Compound, Symmetry, Case, Theory, Result, experiment
In2BiTe3, P-3m1, -, MACE-MPA-0 (machine-learned potential), second-order elastic constant C44 17.78 GPa; ν_VRH 0.323; isotropic aggregate VP 2.748 km/s; shear sound speed (polycrystalline) 1.406 km/s; elastic-constant Debye temperature TD 145.2 K, -
CoNiSi2, P21, -, GGA-PBEsol, cell volume per atom 10.8 Å³ per atom, -
ordered Ta0.5Nb0.5As0.5P0.5, Imm2, -, GGA-PBE, cell volume per atom 16.8 Å³ per atom, -
Ti2CN, R-3m, "neutral point defect N_C, 32-atom cell", GGA-PBEsol, electronic DOS in a window of about ±0.4 eV centered on the Fermi energy 0.318 states/eV per atom, -
face-centered cubic zirconium, -, "(001) surface plane, 11.3 Å film", GGA-PBE, surface energy per unit area 1.40 J/m^2, "Zr (α (hcp), P63/mmc): mean surface energy 1.9 J/m²"
InAlO3, R3m, "(11-20) surface plane, 11.5 Å film", HSEsol, calculated smallest direct gap 2.978 eV, -
BiSbSe2Te, C2/m, "free-standing 2D crystal, 2 layers", PBE+D3(BJ), CBM depth below vacuum 4.74 eV, -
SnCuO2, Cm, "sheet, 1 layer", rVV10, work function 4.53 eV, -